Compound & Symmetry & Theory & Remark & Energy of formation [eV/atom] & expt. \\
\hline
TiPtCuIn intermetallic & F-43m & GGA-PBEsol & - & -0.48 & - \\
silver bismuth sulfide (Ag3BiS4) & I-42m & mBEEF & doubtful: it includes the strain energy of another functional's geometry & -0.08 & - \\
SrLiCu2 intermetallic & R-3m & GGA-PBEsol & - & 0.00 & - \\
ordered Ba0.5Ca0.5AgAs & P-3m1 & optB88-vdW & - & -0.82 & - \\
AuBO2 & I-42d & rSCAN & doubtful: it includes the strain energy of another functional's geometry & -1.21 & - \\
Ga3Al4Sb7 & I-4m2 & GGA-PBEsol & - & -0.12 & - \\
K2SrCd2S4 & C2/m & GGA-PBEsol & - & -1.18 & - \\
ordered In0.5Ga0.25Al0.25P0.75Sb0.25 & Cm & HSE & - & -0.35 & - \\
GeZr4S3Se7 & P3m1 & rVV10 & - & -1.18 & - \\
TiNbRh4Al2 & Pmm2 & GAM & - & -0.57 & - \\
YInSe2S & Cc & GGA-PBEsol & - & -1.19 & - \\
Ti2ZnSn intermetallic & I-4m2 & GGA-PBEsol & - & -0.28 & - \\
In7NP6 & R3m & DFT-LDA & doubtful: it includes the strain energy of another functional's geometry & -0.13 & - \\
ordered Mg0.5Cd0.5S & P4/mmm & GGA-PBEsol & - & -1.01 & - \\
scandium titanium nitride (Sc2TiN3) & P-3m1 & PBEsol+SOC & doubtful: it includes the strain energy of another functional's geometry & -2.05 & - \\
CrVO4-type GaPO4 & Cmcm & r²SCAN & - & -2.28 & GaPO4 (trigonal, P3121): formation enthalpy -1413 kJ/mol \\
Hf2Ru intermetallic & I4/mmm & HSE & doubtful: it includes the strain energy of another functional's geometry & -0.57 & - \\
Pb2SiC3 & P3m1 & MS-PBEl & - & 1.22 & - \\
VTa2W3 intermetallic & P4/mmm & GGA-PBEsol & - & -0.07 & - \\
SrPt2ZnAl & I-4m2 & r²SCAN & - & -0.90 & - \\
yttrium platinum boride (YPt6B2) & P6/mmm & r²SCAN & - & -0.77 & - \\
BeZn3SeTe3 & Amm2 & r²SCAN & - & -0.60 & - \\
WRu2Ir intermetallic & P4/mmm & MS2 & - & -0.19 & - \\
In4GeSb2S & I-42m & r²SCAN & - & -0.27 & - \\
Ag2ScGaSSe3 & P1 & MS2 & doubtful: it includes the strain energy of another functional's geometry & -0.71 & - \\
barium strontium zinc silicide (BaSrZnSi) & R3m & r²SCAN & - & -0.39 & - \\
CuAu-type NiPt & - & HSE & - & -0.35 & Pt0.5Ni0.5 (alloy, Fm-3m): formation enthalpy -9.264 kJ/mol (298 K, solid solution, from solid Pt and Ni) \\
V3Mo3Sn2 intermetallic & R32 & GGA-PBEsol & - & -0.13 & - \\
Na2HgSiSeTe3 & Cm & PET-OMat-S (machine-learned potential) & - & -0.47 & - \\
Li2CaOSe & P4/mmm & BLYP & - & -2.03 & - \\
Zr4CN3 & Pm & GGA-PBEsol & - & -1.32 & - \\
cesium strontium antimonide (CsSrSb) & P4/nmm & DFT-LDA & - & -0.86 & - \\